Calculated properties

LiBaP (space group P2_13)
functional: r2SCAN+rVV10
density-of-states mass of the electrons: 2.93 mₑ
electron mass in the lightest direction: 0.88 mₑ
electron mass in the heaviest direction: 0.88 mₑ
electrons' distance to the next band at their edge: 0.20 eV
density-of-states mass of the holes: 4.17 mₑ
hole mass in the lightest direction: 1.23 mₑ

Cu4SI2 (space group C2)
functional: r2SCAN+D4
density-of-states mass of the electrons: 0.32 mₑ
electrons' least distance to the next band, among the states near their edge: 1.46 eV
electron mass in the lightest direction: 0.27 mₑ
electron mass in the heaviest direction: 0.43 mₑ
electrons' distance to the next band at their edge: 1.50 eV
density-of-states mass of the holes: 2.20 mₑ

RhTeCl (space group C2/m)
functional: r2SCAN+rVV10
density-of-states mass of the electrons: 1.87 mₑ
electron mass in the lightest direction: 0.45 mₑ
electron mass in the heaviest direction: 0.82 mₑ
electrons' distance to the next band at their edge: 0.56 eV
density-of-states mass of the holes: 2.82 mₑ
hole mass in the lightest direction: 0.68 mₑ

WSi2N4 (space group P6_3/mmc)
functional: r²SCAN
density-of-states mass of the electrons: 1.97 mₑ
electron mass in the lightest direction: 0.34 mₑ
electrons' distance to the next band at their edge: 0.00 eV
density-of-states mass of the holes: 1.01 mₑ
hole mass in the lightest direction: 0.89 mₑ
hole mass in the heaviest direction: 1.41 mₑ

LiYZnPo3 (space group Cmc2_1)
functional: r2SCAN+rVV10
density-of-states mass of the electrons: 1.09 mₑ
electron mass in the lightest direction: 0.22 mₑ
electron mass in the heaviest direction: 9.55 mₑ
electrons' distance to the next band at their edge: 0.24 eV
density-of-states mass of the holes: 0.55 mₑ
hole mass in the lightest direction: 0.18 mₑ

Cd2SeCl2 (space group P3m1)
functional: r2SCAN+rVV10
density-of-states mass of the electrons: 0.24 mₑ
electron mass in the lightest direction: 0.24 mₑ
electron mass in the heaviest direction: 0.29 mₑ
electrons' distance to the next band at their edge: 2.77 eV
density-of-states mass of the holes: 4.19 mₑ
hole mass in the lightest direction: 1.02 mₑ

delafossite AgFeO2 (space group R-3m)
functional: r²SCAN
density-of-states mass of the electrons: 2.187 mₑ
electron mass in the lightest direction: 0.635 mₑ
electron mass in the heaviest direction: 4.868 mₑ
electrons' distance to the next band at their edge: 0.39 eV
density-of-states mass of the holes: 5.192 mₑ
hole mass in the lightest direction: 1.667 mₑ

TeI2 (space group C2/m)
functional: r2SCAN+rVV10
density-of-states mass of the electrons: 0.98 mₑ
electron mass in the lightest direction: 0.19 mₑ
electron mass in the heaviest direction: 4.00 mₑ
electrons' distance to the next band at their edge: 0.59 eV
density-of-states mass of the holes: 1.20 mₑ
hole mass in the lightest direction: 0.55 mₑ

LiCuHfSe2S (space group Cmcm)
functional: r²SCAN
density-of-states mass of the electrons: 0.71 mₑ
electron mass in the lightest direction: 0.21 mₑ
electron mass in the heaviest direction: 1.82 mₑ
electrons' distance to the next band at their edge: 0.23 eV
density-of-states mass of the holes: 1.29 mₑ
hole mass in the lightest direction: 0.23 mₑ

Ag2Cd5In4Se12 (space group I222)
functional: r2SCAN+rVV10
density-of-states mass of the electrons: 0.10 mₑ
electron mass in the lightest direction: 0.11 mₑ
electron mass in the heaviest direction: 0.11 mₑ
electrons' distance to the next band at their edge: 2.00 eV
density-of-states mass of the holes: 2.16 mₑ
hole mass in the lightest direction: 0.96 mₑ

1T-HfS2
functional: r2SCAN+rVV10
density-of-states mass of the electrons: 2.17 mₑ
electron mass in the lightest direction: 0.48 mₑ
electron mass in the heaviest direction: 2.48 mₑ
electrons' distance to the next band at their edge: 3.00 eV
density-of-states mass of the holes: 2.91 mₑ
hole mass in the lightest direction: 0.33 mₑ

orthorhombic perovskite BaHfS3
functional: r2SCAN+rVV10
density-of-states mass of the electrons: 0.47 mₑ
electron mass in the lightest direction: 0.25 mₑ
electron mass in the heaviest direction: 0.57 mₑ
electrons' distance to the next band at their edge: 0.07 eV
density-of-states mass of the holes: 1.96 mₑ
hole mass in the lightest direction: 1.38 mₑ